Q: What does DD-RSH-CAM give for a Pt interstitial (Ptᵢ) in zinc-blende AlP?
A: The r_min(Pt–P), charge state q = +2 is 2.17 Å, the r_min(Pt–P), charge state q = +1 is 2.32 Å and the r_min(Pt–P), charge state q = 0 is 2.38 Å.

Task: estimate the HSE06 result for a Pt interstitial (Ptᵢ) in cubic ordered Ga₀.₂₅Al₀.₇₅P (P-43m) (ordered alloy).
Answer: r_min(Pt–P), charge state q = +2 2.16 Å and r_min(Pt–P), charge state q = +1 2.24 Å